| compound | case | functional | remark | result |
|---|---|---|---|---|
| clean silicon (001) 2×1 surface with SB steps of the rebonded type | reaction Si3H8(g) → SiH(SiH3)2* + H* (dissociative adsorption) at two neighbouring rebonded atoms at a step's foot (bare Si and bare Si), 4.73 nm² cell | r²SCAN+rVV10 | other bonds change too; the steps were kept buckled, though a level form with spins is lower in some methods | ΔZPE‡ (transition state minus adsorbed state) -0.03 eV; ZPE correction to the transition state energy, referenced to the separated reactants -0.03 eV; ZPE shift of the initial-state adsorption energy (before reaction) 0.00 eV |
| a-SiO2 with Si-CH3 species at an areal density of 4.1 nm⁻² | etch step (*O)3Si(CH3) + HF(g) + NH3(g) → (*O)2SiF(CH3) + *OH + NH3(g) (HF breaking the Si-O back bond, with NH3 as the proton's relay), at the Si that starts bonded to O at 1.61, O at 1.64, O at 1.66 and C at 1.84 Å, whose 1.66 Å bond breaks, 1.45 nm² cell | r²SCAN+rVV10 | one patch of a glass that a learned potential made; one site of one small amorphous model | ΔZPE‡ (relative to the adsorbed state) 0.01 eV; zero-point energy correction to the TS energy with respect to the isolated reactants 0.17 eV; zero-point energy correction to the co-adsorption energy of the two reactant molecules 0.16 eV |